{"formula": "CuHgCl3", "sg": "No. 11", "xc": "r2SCAN+rVV10", "volume [Å³ per atom]": 24.0}
{"formula": "CaAl4", "sg": "I4/mmm", "observed": "CaAl4 (phase not stated): density 2.33 g/cm³ (X-ray density)", "xc": "DFT (PBE)", "density [g/cm³]": 2.31, "energy above competing phases [meV/atom]": 11, "cohesive energy [eV/atom]": 3.32, "states at Fermi level [per eV per atom]": 0.31}
{"formula": "NaGa2F7", "sg": "C2", "xc": "r2SCAN meta-GGA", "formation energy [eV per atom]": -2.94}
{"formula": "As4XeKrO6", "sg": "No. 216", "xc": "vdW-DF3-opt2", "formation energy [eV per atom]": -1.04}
{"formula": "Heusler Ni2NbSn", "xc": "r2SCAN meta-GGA", "magnetic moment [μB per atom]": 0.00}
{"formula": "La2Tl", "sg": "No. 194", "xc": "DFT (PBE)", "largest atomic moment [μB]": 0.12, "magnetisation [T]": 0.04, "size of the spin polarisation at Fermi level [%]": 27, "lead of parallel spins over the best other order [meV per magnetic atom]": 0.0}
{"formula": "Th2NiCu", "sg": "No. 225", "xc": "r2SCAN meta-GGA", "formation energy [eV per atom]": -0.10}
{"formula": "Zr2Pb2B", "sg": "No. 164", "xc": "r2SCAN meta-GGA", "volume [Å³ per atom]": 22.4}